Simulation summary

r2SCAN+rVV10 run on Zr2Ta2MoC5 [Imm2], (010) surface, 4.5 Å film finished: vacuum work function = 3.09 eV
r2SCAN run on In3AlN2As2 [Cm], Ge substituting for In (next to 1 N), 1 in 12 finished: lattice parameter a = 14.21 Å, unit cell dimension b = 3.711 Å, cell parameter along the c axis = 6.640 Å, average distance from the dopant site to its nearest neighbor = 1.906 Å, relative change in volume per atom = -1.042 %
PBEsol run on orthorhombic Ni2CoVSi5 [Imm2, #44], (100) surface plane, film thickness 7.6 Å finished: surface formation energy = 1.86 J/m2
mTASK run on orthorhombic ordered HfS0.5Se1.5 [Pmn2_1, #31], 2D sheet, 1-layer-thick film finished: conduction-band effective mass = 0.39 m_e
optB86b-vdW run on tetragonal AlCuCr [P4/nmm, #129], Zn dopant on an Al site, 1 out of 8 (remark: doubtful: it includes the strain energy of another functional's geometry) finished: ΔE_sub = 0.65 eV
PBEsol run on trigonal Y3Sb2S [P-3m1, #164] finished: electronic DOS in a window of about ±0.2 eV centered on the Fermi energy = 0.287 states/eV per atom, Hill shear modulus = 43.88 GPa, modulus of elasticity (Hill average) = 110.0 GPa, elastic stiffness constant C11 = 125.1 GPa, elastic stiffness constant C12 = 38.10 GPa, elastic stiffness constant C13 = 56.85 GPa
r2SCAN run on Li2MgGeS4 [I-4], Al substituting for Ge, 1 in 5 finished: lattice parameter a = 5.629 Å, cell parameter along the c axis = 10.58 Å, doped-site bond distance d_avg, averaged over the 4 nearest neighbours = 2.247 Å, relative change in volume per atom = 0.238 %
HSE06 run on M-TaYO4 [C2/c, #15], Mo dopant on a Ta site, doped with 12.5% molybdenum finished: lattice parameter a = 6.962 Å, unit cell dimension b = 10.96 Å, cell parameter along the c axis = 5.046 Å, doped-site bond distance d_avg, averaged over the 4 nearest neighbours = 1.865 Å, relative change in volume per atom = -0.090 %
r2SCAN run on tetragonal Ta2BaO6 [P4/mmm, #123], neutral vacancy on the O sublattice (4-fold site), calculated in a cell of 36 atoms (remark: doubtful: the moment doesn't fit the electron count, so bands are partly filled on this k-mesh) finished: net spin magnetic moment per cell = 1.482 Bohr magnetons, largest local magnetic moment (spin contribution) = 0.130 Bohr magnetons
r2SCAN run on Ni3CuAl2 [Cmmm], (100) surface, 5.2 Å film finished: vacuum work function = 4.55 eV
PBEsol run on rhombohedral InNi8Sc3 [R3m, #160], neutral vacancy on the Ni sublattice (site 1 of 4), 36-atom simulation cell, with respect to the elemental phases (remark: doubtful: it relaxed to a cell whose proportions differ from the given one's by over 8%) finished: E_form = 1.63 eV
HSE06 run on antiperovskite SnSr3O, Y dopant on a Sr site, 1 out of 21 finished: calculated occupied-unoccupied gap = 0.000 eV